At the r²SCAN+rVV10//rev-vdW-DF2 level, decomposition of adsorbed CHCHCCHCHCHC to adsorbed CCHCHCHC and adsorbed C₂H₂ on the Rh(111) surface (remark: the same calculation in rev-vdW-DF2 missed its lab check; the slab's lower magnetic state isn't used) shows an activation energy from the adsorbed reactant of 1.16 eV.